Calculated properties

DFT (r2SCAN) predicts that Sc3PtO (space group Cmcm) has a Fermi-level DOS including spin-orbit effects of 0.68 per eV per atom and a cohesive energy per atom with spin-orbit coupling (SOC) of 5.90 eV atom⁻¹.
DFT (r2SCAN) predicts that HfAuGa2 (space group P4/mmm) has a n(Ga 4p) per atom summed over filled states of 2.2 and a gallium 4p band centre (filled states only, Fermi level at zero) of -3.94 eV.
r2SCAN+rVV10 predicts that Cs5H3Br2 (space group C2/m) has a conduction-band effective mass along b of 0.64 m_e, an effective electron mass at 13° to the c direction of 0.86 m_e and an electron eff. mass (13° off the (100) normal) of 4.2 m_e.
DFT (r2SCAN) gives Cu3GeBr2F6 (space group C2/m) a distance between the nearest germanium and fluorine atoms of 1.81 angstrom, a distance between the nearest copper and fluorine atoms of 2.24 angstrom and a distance between the nearest copper and bromine atoms of 2.34 angstrom.
DFT (r2SCAN) gives CsGdCr2O8 (space group P-3m1) a spacing between the uppermost valence band and the next one of like spin of 0.00 eV.
r2SCAN+U gives Cs2LiTiF6 (space group C2/m) a computed minimum vertical gap between the valence and conduction bands of 2.01 eV.
hybrid DFT (HSE06) gives C21H14N4 (space group P-1) a computed bandgap energy of 4.28 eV.
DFT (r2SCAN) gives Ga5P3Te2S (space group Pmm2) an elastic stiffness constant C44 of 40.2 GPa, an elastic stiffness constant C55 of 48.1 GPa and an elastic stiffness constant C66 of 19.5 GPa.
DFT (r2SCAN) gives GaAmO3 (space group P6_3/mmc) an in-plane (ab) hole effective mass of 2.2 m_e.
DFT (r2SCAN) gives Ca2Pt7ZnP3 (space group I-4m2) an unscreened free-carrier plasma energy ħω_p of 2.44 eV, a minimum unscreened ħω_p over polarizations of 1.26 eV, a lowest-energy plasmon of 15.97 eV, a plasmonic quality factor −ε_1/ε_2 at 633 nm of 0.19, an α_s (opaque sample) of 42 % and a luminous transmittance T_lum for a 10 nm thin film of 24 %.
DFT (r2SCAN) predicts that Ti4Ta2NbMo2 (space group P-1) has a main component V_zz of the EFG tensor at Ta of 6.12 ×10²¹ V/m², an asymmetry parameter of the electric field gradient at Ta of 0.86, a magnitude of e²qQ/h at the Ta site of 469 MHz, a highest zero-field quadrupole resonance frequency of the Ta nuclei of 92.6 MHz, a main component V_zz of the EFG tensor at Nb of -5.21 ×10²¹ V/m² and an asymmetry parameter of the electric field gradient at Nb of 0.47.
DFT (r2SCAN) predicts that Ca2AlGeP (space group P21/m) has an elastic stiffness constant C46 of 6.2 GPa.